According to r2SCAN+D3(BJ), ordered Ta0.5Nb1.5Se (P4mm) has a lowest optical phonon at the zone centre (negative if imaginary) of 52.45 cm⁻¹. At the rigid-ion Morse (force field) level, anatase-type SnO2 (I41/amd) shows a lowest optical phonon at the zone centre (negative if imaginary) of 173.4 cm⁻¹. At the SevenNet-l3i5 (machine-learned potential) level, PtAu3 (C2/m) (+1.2% biaxial strain in the (001) plane) shows a lowest optical phonon at the zone centre (negative if imaginary) of 48.88 cm⁻¹. At the r2SCAN meta-GGA level, AuCuBr6 (R-3) shows a lowest optical phonon at the zone centre (negative if imaginary) of 47.91 cm⁻¹. At the DFT (PBEsol) level, Na2AgAuSe2 (P-6m2) shows a lowest optical phonon at the zone centre (negative if imaginary) of 32.55 cm⁻¹. At the DFT (PBEsol) level, zinc blende AlP (F-43m) (+3.6% uniaxial strain along [111], other dimensions held) shows a lowest optical phonon at the zone centre (negative if imaginary) of 407.1 cm⁻¹, a mean electronic relative permittivity of 8.420, a long-wavelength refractive index (mean over directions) of 2.902 and a birefringence (extraordinary less ordinary index) of 0.047. In experiments on unstrained AlP (zincblende, F-43m), the electronic permittivity is 7.6 (300 K) and the refractive index is 3 (at 500 nm). At the r2SCAN meta-GGA level, Cs3KAu2AsP (Pm) (+2% biaxial strain in the (001) plane, other dimensions held) shows a lowest optical phonon at the zone centre (negative if imaginary) of 28.18 cm⁻¹. At the PET-OMat-S (machine-learned potential) level, PtCo3Al4 (P4/mmm) shows a lowest optical phonon at the zone centre (negative if imaginary) of 65.31 cm⁻¹. At the DFT-LDA level, Cd2GeSiAs4 (I-4) (at 3 GPa) shows a lowest optical phonon at the zone centre (negative if imaginary) of 39.05 cm⁻¹. According to MACE-MPA-0 (machine-learned potential), Hg2Be3S3Te2 (R3m) has a lowest optical phonon at the zone centre (negative if imaginary) of 19.12 cm⁻¹. At the r2SCAN meta-GGA level, ordered HgSe0.75S0.25 (Amm2) (at 2 GPa) shows a lowest optical phonon at the zone centre (negative if imaginary) of -25.56 cm⁻¹. According to DFT (PBEsol), Heusler HfPd2Sn has a lowest optical phonon at the zone centre (negative if imaginary) of 91.99 cm⁻¹.